Computed values

r²SCAN+U predicts that barium cerium niobate [No. 87] has a Nb quadrupolar coupling magnitude of 3.08 MHz and a highest nuclear quadrupole resonance frequency of niobium of 0.514 MHz.

r²SCAN gives Tl2GeBrCl3 [I4mm] a r2SCAN band gap without spin-orbit coupling of 1.50 eV.

r²SCAN gives LiTlZnSe2 [C2/m] an EFG V_zz (Li) of 0.028 ×10²¹ V/m², a η of the EFG at Li of 0.54, a Li quadrupolar coupling magnitude of 0.027 MHz, a highest nuclear quadrupole resonance frequency of lithium of 0.014 MHz, an EFG V_zz (Tl) of 5.90 ×10²¹ V/m² and a η of the EFG at Tl of 0.68.

r²SCAN+rVV10 gives Ba₂AuP₃ [No. 14] a calculated E_gap of 0.51 eV.

HSE predicts that SrGdCuSe₂S [No. 63] has a calculated smallest direct band-gap energy E_g,dir of 2.28 eV.

r²SCAN predicts that SrNiAl₄ [No. 51] has an average Bader volume of Sr of 19.7 Å^3, an average Bader volume of Ni of 31.0 Å^3 and an average Bader volume of Al of 15.9 Å^3.

r²SCAN+U gives Na4CoO4 [P-1] a band gap pressure coefficient of -10.4 meV/GPa, a calculated band-gap deformation potential dE_g/d ln V of 0.59 eV, a calculated dE_g^dir/d ln V of 0.59 eV, a volume dependence of the magnetic moment, ∂ln m/∂ln V of 0.02 and a modulus of hydrostatic compression of 56.9 GPa.

r²SCAN gives Ac₂SeSF₂ [No. 164] a minimum Ac–F interatomic distance of 2.51 angstrom, a minimum S–F interatomic distance of 3.18 angstrom and a minimum Ac–Se interatomic distance of 3.29 angstrom.